We ran r2SCAN+rVV10 on SiCl4 adsorbed on Cu(100), with half a layer of Cl in fourfold hollows (c(2×2)) (associative (non-dissociative) adsorption at 0.99 nm⁻²) and found that its adsorbate net charge from Bader analysis is 0.00 e and its ΔWF on adsorption is -0.02 eV.
When gaseous CF2I2 (name: difluorodiiodomethane) is calculated with PBE0-D3(BJ)//ωB97X-D3(BJ) (remark: not checked against measurements), the adiabatic ionisation energy to the rearranged cation is 9.32 eV, the EA_vert is 0.83 eV, the EA (adiabatic) is 1.81 eV and the anion VDE is 2.76 eV.
We ran r2SCAN meta-GGA on Hf on Al's site in α-Al2O3 (R-3c) (net spin 1 μB at charge 0 and 0 μB at charge -1) (remark: this method missed its lab check) and found that its ε(0/-1) − E<sub>v</sub> is 6.69 eV and its E<sub>c</sub> − ε(0/-1) is 0.46 eV.
We ran r2SCAN on r2SCAN+rVV10 geometries on a C atom (bonded to 3 H and N; one of 3 alike) of intact adsorbed NMe3 on clean NiAl(110) surface (adsorption density 1.08 nm⁻²) and found that its ground-state q<sub>Bader</sub>(C) is 0.27 e and its highest minus lowest initial-state C 1s core-level shift (CLS) among like atoms is 0.07 eV.
We ran transition-state theory on HSE06-D3(BJ)//r2SCAN+rVV10 on the reaction Ru(PhEt)(Et-chd) → C16H21Ru* + H* (by C-H scission; Ru(PhEt)(Et-chd) = (1-ethyl-1,4-cyclohexadiene)(ethylbenzene)ruthenium) on Cu2O(100) with 5.6 bridging OH per nm² (a model of copper's native oxide) (1.43 nm² cell, gas at 10 Pa) (remark: r2SCAN+rVV10 missed its lab check on sticking probabilities; a by-product's leaving isn't counted; a lower path may exist; crowded by its periodic images; the product can fall back, so it assumes a further step that takes 1 s; with estimated vibrations) and found that its log10 of net reaction events per site per second at 150 °C, disregarding competing reactions is -19.3, its log10 of net reaction events per site per second at 250 °C, disregarding competing reactions is -18.3, its log10 of net reaction events per site per second at 350 °C, disregarding competing reactions is -17.9 and its log10 of net reaction events per site per second at 450 °C, disregarding competing reactions is -17.6.
When the reaction N2H4* → 2 NH2* on Mo(110) precovered with 12.5 NH per nm² (1.12 nm² cell) is calculated with optB88-vdW//rev-vdW-DF2 (remark: not checked against measurements), the reaction energy for separately adsorbed reactants and products is -2.37 eV.
We ran r2SCAN-D4//ωB97X-D3(BJ) on the negative-ion formation pathway Cu(O<sub>2</sub>CH) + e⁻ → O<sub>2</sub>CH⁻ + Cu in the gas phase (remark: not checked against measurements) and found that its minimum energy thermochemically required for the reaction at 0 K is 0.11 eV.
When substitutional W on the Ga site (W<sub>Ga</sub>) in 3C-GaP (energetically preferred configuration in each charge state) is calculated with DD-r2SCAN (remark: not checked against measurements), the relaxation volume in charge state 0 is 2.6 Å^3, the lowest (most negative or least positive) strain derivative of the formation energy among defect orientations, (001) biaxial tension, q = 0 is -26 meV/%, the maximum dE_f/dε over defect orientations for biaxial tensile strain in the (001) plane, charge state 0 is 2 meV/%, the minimum ∂E<sub>form</sub>/∂ε over orientations, uniaxial tension along [110] with lateral relaxation, charge state 0 is -13 meV/% and the strain derivative of the defect formation energy for uniaxial stress along [110] (tensile strain positive), charge state 0, maximum over defect orientations is 1 meV/%.